BiLi₃BrCl₅ (space group P1, No. 1) by DFT (PBEsol) → calculated band gap 3.66 eV
LiPd2Si2 (space group I4/mmm) by PET-OMAD, Reuss's bound at 300 K, on a structure that the potential relaxed and DFT didn't → Reuss bulk modulus at 300 K by a learned potential 82.1 GPa
RuNb₂H (space group I4/mcm, No. 140) by DFT (r2SCAN) → density 8.93 g/cm³, cohesive energy 5.57 eV/atom, states at Fermi level 0.689 per eV per atom
Al₂YAsSe₆ (space group P1, No. 1) by DD-r2SCANH with spin-orbit coupling → calculated band gap 2.41 eV
TaHg₄Cl₆ (space group C2/m, No. 12) by r2SCAN+rVV10 → ratio of the second-greatest to the greatest of the three principal plasma energies 0.33
Li2Al2SiS6 (space group Cc), wavelength: 1064 by crystal optics for second-harmonic generation (r2SCAN's bands, shifted to HSE06's gap) → walk-off of the best phase-matched direction at 1064 nm 0.1 degrees, birefringence at 1064 nm 0.058, shortest phase-matched harmonic 504 nm
Zr(SO4)2 (space group P-3m1) by DFT (r2SCAN) → highest vibration at Γ, without the longitudinal shift 1365 cm⁻¹, strongest Raman line between 700 and 1400 cm⁻¹ 964 cm⁻¹, scattering efficiency of the strongest Raman line between 700 and 1400 cm⁻¹ 418.9 10⁻⁹ per cm and steradian, scattering efficiency of all the Raman lines between 700 and 1400 cm⁻¹, longitudinal ones aside 479.9 10⁻⁹ per cm and steradian, share of the strongest Raman line between 700 and 1400 cm⁻¹ in the spectrum's area 65 %
Lu₃Ge₂F₁₇ (space group P1̄, No. 2) by DFT (r2SCAN) → magnetic moment 0.00 μB/atom
Li₃ClF₆ (space group C2/m, No. 12) by hybrid DFT (HSE06) → calculated least direct gap 4.56 eV, density 2.64 g/cm³, energy above competing phases 90 meV/atom
Ga₂InS₃ (space group Cm, No. 8) by DFT (r2SCAN) → magnetic moment 0.00 μB/atom
Cs2CuTiCl6 (space group I4/mmm) by hybrid DFT (HSE06) → calculated least direct gap 2.70 eV, density 3.63 g/cm³, energy above competing phases 32 meV/atom
PbRa₃O (space group Pm3̄m, No. 221) by r2SCAN+rVV10 → calculated band gap 0.00 eV